Simulation summary

formula & space group & case & functional & remark & result \\
\hline
MoBr3 on Mo(110) with 8.0 preadsorbed N atoms per nm² & - & in-plane cell area 1.12 nm² & rev-vdW-DF2 & an adsorbed state may be short-lived & nearest-neighbor distance from adsorbate Mo to surface Mo 2.64 Å; closest Br(ads)–Mo(surf) contact 2.71 Å; length of the longest Mo-Br bond within the adsorbed species 2.68 Å \\
clean Ru(0001) & - & Mo atom (bonded to 2 O and 2 Cl, and to Ru of the surface) of intact adsorbed MoO2Cl2, adsorbate coverage of 0.99 per nm² & PBEsol ΔSCF on r2SCAN+rVV10 geometries & not checked against measurements; partly dissociated, with a bond stretched by over 18%; at best metastable, as a reacted form is lower; less sure for a transition metal in a compound & ΔBE(Mo 3d5/2) vs. Mo bonded to 2 O and 2 Cl in MoO2Cl2(g) after adding Φ of the adsorbate-free surface -5.07 eV \\
an O vacancy near the interface of amorphous HfO2 on amorphous In2O3 & - & 5.3 Å into the amorphous In2O3 from interface 2, at a site bonded to 4 In & HSE06 & one site in one model; the defect moves or rebonds away from this site & M_tot (spin) for charge state +2 0.00 μ_B; smallest In-In interatomic distance across the vacant site (charge state +2) 3.51 Å \\
Be–Nb pair (neutral atoms, isolated) & - & pair energy minus the sum of the isolated-atom energies, lowest state found & scalar-relativistic PBE0 & not checked against measurements & potential energy of interaction with the atoms 0.1 Å apart 11189.8 eV; potential energy of interaction with the atoms 0.125 Å apart 7713.2 eV; potential energy of interaction with the atoms 0.15 Å apart 5572.8 eV; potential energy of interaction with the atoms 0.2 Å apart 3245.4 eV; potential energy of interaction with the atoms 0.25 Å apart 2106.6 eV; potential energy of interaction with the atoms 0.3 Å apart 1445.0 eV \\
gaseous La(NH2)3 & - & name: triamidolanthanum & ωB97M-V without VV10//ωB97X-D3(BJ) & not checked against measurements & orientationally averaged static electronic polarizability 11.9 Å3 \\
the gas-phase reaction SiMe3(OtBu) → SiMe3 + OtBu & - & - & a collision-limit estimate on ωB97M-V//PBE0-D3(BJ) & not checked against measurements & upper-limit estimate of log10(k_∞ / s⁻¹) at T = 200 °C -35.2; upper-limit estimate of log10(k_∞ / s⁻¹) at T = 300 °C -25.6; upper-limit estimate of log10(k_∞ / s⁻¹) at T = 400 °C -18.9 \\
tetragonal dizinc stannate (Zn2SnO4) & P4_122 & Sn-site Bi & r²SCAN & - & number of unpaired electrons (q = +1) 0.0; number of unpaired electrons (q = 0) 1; number of unpaired electrons (q = -1) 0.0; m_loc(Bi), q = 0, PAW-sphere projection 0.12 μ_B \\
the aqueous cleavage of the Si-O bond of Si(OH)2-O in the ring Si(OH)2O(SiH2O)2 (a cluster model of strained SiO2) by OH⁻ & - & 3 further explicit waters, etchant at 1 mol/L, associative path & ωB97M-V/SMD//B3LYP-D4 & this method missed its lab check & free energy of the pre-reaction complex with respect to the isolated reactants at 25 °C -16.9 kJ/mol; free energy of TS1 with respect to the isolated reactants at 25 °C (Si–O formation with 2 H transfers) 40.5 kJ/mol; relative Gibbs energy of the intermediate adduct (25 °C, separated reactants taken as zero) -0.5 kJ/mol; G(TS2) − G(separated reactants) for the Si–O bond-breaking step at 25 °C 12.7 kJ/mol; relative free energy of the product complex (PC) at 25 °C, with the sum of the isolated reactants set to zero -29.4 kJ/mol \\
(101) face of alpha-cristobalite SiO2 carrying 4.9 hydroxyls per square nanometre as single silanols & - & adsorbed product of the step O-W(NtBu)2(NMe2)* + H2O → O-W(NtBu)2(OH)* + HNMe2 (earlier: W(NtBu)2(NMe2)2 binds at O-H and loses NMe2 as HNMe2), adsorbate coverage of 0.61 per nm² & r2SCAN on r2SCAN+rVV10 geometries & the product may have lower forms & ΔE_vac relative to the adsorbate-free surface -0.34 eV \\
gas-phase dissociative ionization e⁻ + GeMeI2 → GeMeI⁺ + I + 2 e⁻ & - & - & r2SCAN-D4//ωB97X-D3(BJ) & not checked against measurements & thermodynamic threshold energy at 0 K 9.96 eV \\
amorphous 3:1:2 indium-gallium-zinc oxide & - & O atom (neighbours In at 2.05 Å (which has 6 O), In at 2.11 Å (5 O), In at 2.20 Å (6 O)), quenched sample no. 3, free of defects, convolved with a 1 eV broadening function, energies calibrated on the observed peak of ZnO & LAK with a full core hole on r2SCAN geometries & such values missed their lab check; a learned potential made the glass & leading-edge position of the O K-edge XAS at σ_abs = 0.25 Mb 531.43 eV; O K-edge XAS intensity-weighted average energy (IWAE, 528–548 eV) 538.25 eV; energy of the 1st of 3 peaks in the oxygen K-edge X-ray absorption spectrum 533.5 eV; absorption peak position E_peak at the O K edge (peak 2 of 3) 535.7 eV; position of the 3rd of 3 oxygen K-edge X-ray absorption peaks 537.6 eV \\
Si(100)-(2×1):H with one H on each dimer atom & - & etch step (*Ge)2(*GeH)SiH + H(g) → (*Ge)(*GeH)SiH2 + *Ge• (H• breaking the Si-Ge back bond, from the Si side; Ge in place of three of the site's Si neighbours), surface area of 1.18 nm² per cell & HSE06-D3(BJ)//r2SCAN+rVV10 with a CCSD(T) cluster correction & not checked against measurements & E(product) − E(separated reactants) -1.06 eV \\
bare W(110) & - & reaction MoF6 → MoF4* + F* + F* (in which further bonds part too), 1.13 nm² cell, gas at 10 Pa & transition-state theory on r2SCAN+rVV10 & this method missed its lab check on sticking probabilities; a higher saddle may lie on the way; a structure isn't fully relaxed; other bonds change too; the saddle may be that of another motion; with estimated vibrations & Arrhenius activation energy E_a with the adsorbed state as initial state, T = 250 °C 0.27 eV; log10 of the prefactor of the reaction from the adsorbed state in s⁻¹ at 250 °C 12.6; log10 of the forward rate constant from the adsorbed state (s⁻¹) at 250 °C 9.9; log k_b (base 10, backward reaction, s⁻¹) at 250 °C -12.8; log10 of the reaction probability at 250 °C 0.0 \\
amorphous MgSiO3 network & - & reaction Si-O + HF → Si-F + H-O of one molecule with one Si-O bond, local environment of one typical 1.61 Å bond: 4 O around the attacked Si, 2 Si and 1 Mg around the leaving O, whose remaining bonds make 126° and 130° with that bond & PBE0-D3(BJ) on r2SCAN+rVV10 geometries & a learned potential made the glass & calculated gamma-point energy gap of the simulation cell before exposure to the molecule 6.43 eV; calculated cell bandgap at the Γ point with the molecule adjacent, prior to reaction 6.37 eV \\
Si substituting for Al at the Σ3 (112)[1-10] symmetric tilt grain boundary in L12 Al3Sc & - & 1.22 solutes per nm² of boundary & LAK + Landauer transport & the same calculation in r2SCAN missed its lab check on pure metals' clean boundaries; may not be converged & excess specific resistance relative to the clean boundary -0.030 fΩ m²; ASR (area-specific resistance) 1.75 fΩ m²; average reflection probability R 49.5 %; conductance per area from the Landauer formula 0.2834 ×10¹⁵ S/m² \\
low-density a-InGaZnO4 (ρ = 4.75 g/cm³) & - & Zn atom (bonded to 4 O; 2.63 Å from the defect) at interstitial H (charge -1; as a hydroxyl; nearest metals Ga at 2.4 Å, Zn at 2.6 Å, In at 2.6 Å, Ga at 3.0 Å and Ga at 3.1 Å) & r²SCAN & not checked against measurements; a learned potential made the glass; metals trap two of the electrons, and in HSE06 such forms are almost never as stable as charge +1; includes a lasting rearrangement of the glass; without the cell's charged background, about 0.2 eV higher per unit of positive charge; with the core hole its sign may differ & initial-state ΔBE(Zn 1s) vs. the Zn mean in the defect-free film 0.36 eV; Zn 1s binding energy shift without final-state effects, relative to the same atom in the absence of the defect 0.93 eV \\
amorphous 1:1:2 indium-gallium-zinc oxide & - & metal atom (of those within 4 Å) whose 1s level changes most at an O vacancy (charge +2) & LAK on r2SCAN geometries & such values missed their lab check, which had only other elements; a learned potential made the glass; most sites include a lasting rearrangement of the glass & mean absolute ¹¹⁵In NQCC (C_Q) for 6 sites occupied by In 285 MHz; min. absolute ¹¹⁵In QCC (C_Q, 6 In sites) 174 MHz; largest absolute ¹¹⁵In quadrupole coupling constant C_Q among 6 sites where the atom is In 377 MHz; ¹¹⁵In NQCC (C_Q) magnitude scatter (1σ, N = 6 In sites) 76 MHz \\
cubic boron nitride (BN) & F-43m & vacancy-O pair (V_N–O_N), charge 0, atom: B with 2 N at 1.69 Å and 1 B at 1.71 Å, 2.4 Å from the defect & PBEsol ΔSCF on r2SCAN geometries & such values missed their lab check, which had only other elements & ΔE_B(B 1s) relative to the perfect crystal -1.82 eV \\
substitutional N on the O site in amorphous In-Zn-O (In:Zn = 2:1) & - & averaged over sites, E_F = CBM, ½N2 and ½O2 references & DD-PBE0 & a learned potential made the glass; not checked against measurements, and a related check on crystals missed & E^f (q = +1) 5.13 eV; E^f (q = -1) 4.09 eV \\
SiCl3I* on Si-terminated Mo3Si(110) & - & - & optB88-vdW//rev-vdW-DF2 & the same calculation in rev-vdW-DF2 missed its lab check on binding energies; an adsorbed state has a lower form, perhaps behind a barrier & adsorption free energy in the harmonic approximation at 200 °C and 10 Pa 0.49 eV; adsorption free energy in the harmonic approximation at 300 °C and 10 Pa 0.74 eV; adsorption free energy in the harmonic approximation at 400 °C and 10 Pa 0.99 eV \\
aqueous cleavage of the Si-N bond of SiF3-N(SiH3)2 (a cluster model of silicon nitride) by NH2OH (by its O) & - & 3 additional explicit water molecules, 1 M etchant, associative mechanism & PBE0-D3(BJ)/SMD//B3LYP-D4 & this method missed its lab check & free energy of the pre-reaction complex with respect to the isolated reactants at 25 °C 32.4 kJ/mol; Gibbs free energy difference ΔG at 25 °C of transition state 1 (Si-O formation accompanied by H transfer) with respect to the sum of the isolated reactants 44.1 kJ/mol; free energy of intermediate 1 (adduct) at 25 °C with respect to the separated reactants -22.2 kJ/mol; ΔG(TS2, 2 H transfers) vs. separated reactants at 25 °C 28.5 kJ/mol; free energy of intermediate 2 (an adduct) with respect to the isolated reactants at 25 °C 15.8 kJ/mol; free energy of the Si–O bond-forming transition state TS3 relative to the isolated reactants at 25 °C 39.8 kJ/mol \\
gas-phase silylation Cu(iPr-amd) + SiH4 → Cu(SiH3) + HiPr-amd & - & HiPr-amd: N,N'-diisopropylacetamidine, iPr-amd: N,N'-diisopropylacetamidinate & ωB97X-D3(BJ) & - & length of the first reactant's copper–nitrogen bond undergoing reaction 2.02 Å; Mayer's bond order for the reacting copper-nitrogen bond in the first-listed reactant 0.97; net charge on the Cu atom in reactant 1 by Hirshfeld partitioning 0.36 e; length of the reacting H–Si bond in the second reactant 1.48 Å; H–Si Mayer bond order in the second reactant (reacting bond) 0.96 \\
pseudomorphic Pd on Zn(0001) & - & - & RPBE & the same calculation in r2SCAN+rVV10 missed its lab check on wetting; this method wrongly makes the bulk metal magnetic & energy per atom to add ML 1, referenced to strain-free bulk metal (negative if wetting) 0.00 eV; ΔE per atom for adding monolayer 2 from unstrained bulk metal 0.10 eV; ΔE per atom for adding monolayer 3 from unstrained bulk metal 0.10 eV; energy per unit area to cover the bare substrate with one monolayer taken from the bulk metal 0.01 J m-2 \\
product-side complex on the gas-phase ligand-exchange pathway from MoF6 + AlI3 to MoF5I + AlFI2 & - & spin singlet & ωB97X-D3(BJ) & - & relative entropy at 298 K and 1 bar (vs. separated reactants) -175.2 J/(mol K); r_F–Al (extra reactant–reactant bond) 1.77 Å; MBO of the extra F–Al bond between the two reactants 0.66; sum of Hirshfeld atomic charges Σq over the fragment from reactant 1 -0.13 e \\